First-principles data

hybrid DFT (HSE06) run on PbMo₂O₁₁Se₂ [P1̄, triclinic] finished: calculated bandgap = 3.69 eV
DFT (r2SCAN) run on Nd5Te7 [C2/m] finished: G = 23 GPa, elastic modulus (E) = 59 GPa
PBE0 run on HfCdTlF₇ [Cmcm, orthorhombic] finished: ΔHf = -3.10 eV/atom
DFT (r2SCAN) run on Mn2Co4GaGe [R-3m], (11-20) surface finished: r²SCAN adsorption energy of OH = -1.04 eV, E_ads(Cl) from r2SCAN = -1.99 eV, difference in adsorption energy (Cl minus OH) at the r2SCAN level = -0.944 eV
DFT (r2SCAN) run on CdRuGd₂ [Fm3̄m, cubic] finished: G = 22 GPa, elastic modulus (E) = 61 GPa
DFT (r2SCAN) run on HoRh4Si2 [Pnma], (011) surface finished: surface energy σ = 1.97 J m-2
DFT (r2SCAN) run on BeNi₂Si [Fm3̄m, cubic] finished: net magnetic moment μ = 0.00 μB/atom
DFT (r2SCAN) run on La4ZrN4 [P-3m1] finished: incompressibility = 83 GPa